| Crystal | Space group | Case | Theory | Result |
|---|---|---|---|---|
| SnInAg2 | #38 | - | HISS | density of states within about 0.2 eV of the Fermi level 0.242 states/eV per atom; mean Fermi velocity 11.18 10⁵ m/s |
| IrRu2W | #123 | - | DFT-PBEsol | density of states within about 0.2 eV of the Fermi level 0.687 states/eV per atom; mean Fermi velocity 4.958 10⁵ m/s; shear modulus (Hill average) 202.9 GPa; Young's modulus (Hill average) 511.7 GPa; elastic constant C11 531.8 GPa; elastic constant C12 272.9 GPa |
| InSb | P4/nmm | - | r2SCAN+rVV10 | density of states within about 0.2 eV of the Fermi level 0.261 states/eV per atom |
| Sn4Au2Pd | #166 | +3% uniaxial strain along [0001] | optB88-vdW | density of states within about 0.2 eV of the Fermi level 0.441 states/eV per atom; energy relative to the unstrained cell 1.865 meV/atom; uniaxial stress, positive in tension 0.895 GPa |
| Au4ZrHfMg2 | #123 | - | DFT-r2SCAN | density of states within about 0.2 eV of the Fermi level 0.469 states/eV per atom |
| CuNb2CS2 | #156 | -1% biaxial strain in the (11-20) plane | DFT-PBEsol | density of states within about 0.2 eV of the Fermi level 0.272 states/eV per atom; energy relative to the unstrained cell 3.051 meV/atom; mean in-plane stress, positive in tension -3.433 GPa |
| AlAgCu2 | P4mm | - | WC | density of states within about 0.2 eV of the Fermi level 0.266 states/eV per atom; mean Fermi velocity 10.99 10⁵ m/s |
| IrLaGe3 | #107 | - | DFT (LDA) | density of states within about 0.2 eV of the Fermi level 0.307 states/eV per atom |
| BaMgAg | P-6m2 | - | DFT-r2SCAN | density of states within about 0.2 eV of the Fermi level 0.700 states/eV per atom; mean Fermi velocity 5.019 10⁵ m/s; Drude plasma energy (mean over directions) 4.171 eV; Drude plasma energy (in the basal plane) 4.560 eV; Drude plasma energy (along c) 3.257 eV; resistivity times mean free path, ρλ (mean over directions) 18.99 10⁻¹⁶ Ω m² |
| PtTe2 (platinum ditelluride) | #164 | -2.4% biaxial strain in the (0001) plane, other dimensions held | DFT-HSE06 | density of states within about 0.2 eV of the Fermi level 0.313 states/eV per atom; mean Fermi velocity 5.753 10⁵ m/s; energy relative to the unstrained cell 20.79 meV/atom; mean in-plane stress, positive in tension -5.774 GPa |
| Hf2In2N | R-3m | on the lattice of Ti2In2N | r2SCAN+SOC | density of states within about 0.2 eV of the Fermi level 0.342 states/eV per atom |
| rocksalt chromium monocarbide | - | - | optB88-vdW | density of states within about 0.2 eV of the Fermi level 0.989 states/eV per atom; mean Fermi velocity 2.533 10⁵ m/s; spin polarisation near the Fermi level 52.56 %; largest spin moment on one atom 1.378 μB |